Formula, Symmetry, Functional, Result
radium strontium protactinium oxide (Ra2SrPaO6), "C2/m, no. 12", DFT-r2SCAN, average Bader volume of Ra 28.3 Å3; average Bader volume of Sr 16.1 Å3; average Bader volume of Pa 15.1 Å3; average Bader volume of O 16.1 Å3
C14H30N8O4Pt, "P-1, no. 2", r2SCAN+rVV10, average Bader volume of Pt 21.1 Å3; average Bader volume of C 8.0 Å3; average Bader volume of O 15.5 Å3; average Bader volume of N 12.8 Å3; average Bader volume of H 5.1 Å3
Sc4PI5, C2/m, r2SCAN+rVV10, average Bader volume of Sc 12.3 Å3; average Bader volume of P 29.6 Å3; average Bader volume of I 41.5 Å3
C6H7ClN2O2, "P-1, no. 2", r2SCAN+rVV10, average Bader volume of C 8.8 Å3; average Bader volume of H 4.1 Å3; average Bader volume of O 18.5 Å3; average Bader volume of N 14.1 Å3; average Bader volume of Cl 33.7 Å3
AgCuSn2S4, Fmm2, DFT-r2SCAN, average Bader volume of Ag 22.0 Å3; average Bader volume of Cu 14.3 Å3; average Bader volume of Sn 21.2 Å3; average Bader volume of S 25.9 Å3
Ag3ClF3, "P-1, no. 2", DFT-r2SCAN, average Bader volume of Ag 18.1 Å3; average Bader volume of Cl 24.5 Å3; average Bader volume of F 13.4 Å3
ZrAgZn2 intermetallic, "Cmcm, no. 63", DFT-r2SCAN, average Bader volume of Zr 16.1 Å3; average Bader volume of Ag 20.4 Å3; average Bader volume of Zn 15.8 Å3
VWNi6 intermetallic, "Pmm2, no. 25", DFT-r2SCAN, average Bader volume of V 9.2 Å3; average Bader volume of W 13.3 Å3; average Bader volume of Ni 11.2 Å3
LaHfCuAs3, P21/m, DFT-r2SCAN, average Bader volume of La 22.2 Å3; average Bader volume of Hf 14.1 Å3; average Bader volume of Cu 13.4 Å3; average Bader volume of As 28.5 Å3
Hf2IrCu, P4/mmm, DFT-r2SCAN, average Bader volume of Hf 13.6 Å3; average Bader volume of Ir 24.3 Å3; average Bader volume of Cu 16.8 Å3
InTi5S8, C2/m, DFT-r2SCAN, average Bader volume of In 27.0 Å3; average Bader volume of Ti 9.3 Å3; average Bader volume of S 23.7 Å3
TaVMn4 intermetallic, "F-43m, no. 216", DFT-r2SCAN, average Bader volume of Ta 16.4 Å3; average Bader volume of V 11.8 Å3; average Bader volume of Mn 13.2 Å3
C6N2Se2S2Cl2, P21/c, r2SCAN+rVV10, average Bader volume of C 8.5 Å3; average Bader volume of N 13.8 Å3; average Bader volume of Se 24.3 Å3; average Bader volume of S 24.3 Å3; average Bader volume of Cl 26.1 Å3
yttrium scandate (YScO3), "Imma, no. 74", DFT-r2SCAN, average Bader volume of Y 13.2 Å3; average Bader volume of Sc 8.1 Å3; average Bader volume of O 13.8 Å3
La4AgGeO, "Cmcm, no. 63", DFT-r2SCAN, average Bader volume of La 25.6 Å3; average Bader volume of Ag 37.8 Å3; average Bader volume of Ge 38.6 Å3; average Bader volume of O 13.1 Å3
ZrCoNi4 intermetallic, "F-43m, no. 216", DFT-r2SCAN, average Bader volume of Zr 12.6 Å3; average Bader volume of Co 13.1 Å3; average Bader volume of Ni 12.1 Å3
scandium manganese silicide (Sc2Mn4Si5), "Ibam, no. 72", DFT-r2SCAN, average Bader volume of Sc 10.1 Å3; average Bader volume of Mn 11.9 Å3; average Bader volume of Si 16.9 Å3
FrCuCm2S4, "Cmcm, no. 63", r2SCAN+rVV10, average Bader volume of Fr 36.2 Å3; average Bader volume of Cu 13.5 Å3; ⟨V_Bader⟩(Cm) 20.0 Å3; average Bader volume of S 28.3 Å3
lanthanum iridium silicide (La3Ir2Si4), "C2/m, no. 12", DFT-r2SCAN, average Bader volume of La 22.1 Å3; average Bader volume of Ir 24.9 Å3; average Bader volume of Si 18.8 Å3
LaMg2Ga2 intermetallic, "I4/mmm, no. 139", DFT-r2SCAN, average Bader volume of La 25.4 Å3; average Bader volume of Mg 7.9 Å3; average Bader volume of Ga 36.6 Å3
KDySiS4, "P21, no. 4", DFT-r2SCAN, average Bader volume of K 22.2 Å3; average Bader volume of Dy 15.8 Å3; average Bader volume of Si 5.3 Å3; average Bader volume of S 32.4 Å3
Sc2ZrRu3 intermetallic, "P-3m1, no. 164", DFT-r2SCAN, average Bader volume of Sc 10.0 Å3; average Bader volume of Zr 13.1 Å3; average Bader volume of Ru 22.2 Å3
lanthanum manganese rhodium phosphide (La2Mn3RhP4), "P-4m2, no. 115", DFT-r2SCAN, average Bader volume of La 22.0 Å3; average Bader volume of Mn 11.8 Å3; average Bader volume of Rh 17.5 Å3; average Bader volume of P 21.4 Å3
CsAcPo2, "R-3m, no. 166", r2SCAN+rVV10, average Bader volume of Cs 42.5 Å3; average Bader volume of Ac 29.1 Å3; average Bader volume of Po 60.0 Å3
nickel aluminum silicide (Ni3AlSi2), "P-3m1, no. 164", DFT-r2SCAN, average Bader volume of Ni 12.6 Å3; average Bader volume of Al 4.5 Å3; average Bader volume of Si 12.1 Å3
barium bismuth hafnium oxide (Ba3BiHf2O9), "P-3m1, no. 164", DFT-r2SCAN, average Bader volume of Ba 23.1 Å3; average Bader volume of Bi 14.1 Å3; average Bader volume of Hf 9.8 Å3; average Bader volume of O 14.1 Å3
ScRh5Al4 intermetallic, "P4/mmm, no. 123", DFT-r2SCAN, average Bader volume of Sc 9.6 Å3; average Bader volume of Rh 21.5 Å3; average Bader volume of Al 5.3 Å3
lanthanum gallium nitride (La3GaN), "Pm-3m, no. 221", r2SCAN+rVV10, average Bader volume of La 25.0 Å3; average Bader volume of Ga 39.5 Å3; average Bader volume of N 14.3 Å3
Pt6Cu5Si, Cmmm, DFT-r2SCAN, average Bader volume of Pt 17.1 Å3; average Bader volume of Cu 10.0 Å3; average Bader volume of Si 8.7 Å3
Sr2RhIr intermetallic, "Cm, no. 8", r2SCAN+rVV10, average Bader volume of Sr 36.1 Å3; average Bader volume of Rh 27.3 Å3; average Bader volume of Ir 31.1 Å3
vanadium rhodium silicide (V2Rh5Si), "Pbam, no. 55", DFT-r2SCAN, average Bader volume of V 9.1 Å3; average Bader volume of Rh 15.7 Å3; average Bader volume of Si 10.0 Å3
V2Ni9Ga intermetallic, "P4/mmm, no. 123", DFT-r2SCAN, average Bader volume of V 9.0 Å3; average Bader volume of Ni 11.3 Å3; average Bader volume of Ga 11.2 Å3